{"formula": "alpha-quartz SiO2", "sg": "P3221", "case": "P on Si's site next to interstitial O, net spin 0 μB at charge +1 and 1 μB at charge 0, in a metastable form at charge 0", "xc": "HISS", "total mass-weighted distortion ΔQ (+1/0) [amu^½ Å]": 6.08, "largest single-atom relaxation between charge states +1 and 0 [angstrom]": 0.78}
{"formula": "an extra Nb atom in amorphous W50Si20N30", "case": "relaxed from the largest voids, mean over sites", "xc": "RPBE on r2SCAN geometries", "remark": "not checked against measurements; a learned potential made the glass; an estimate, as the glass settled further at some sites", "formation energy in the Nb-rich limit (bulk Nb reference) [eV]": -0.46}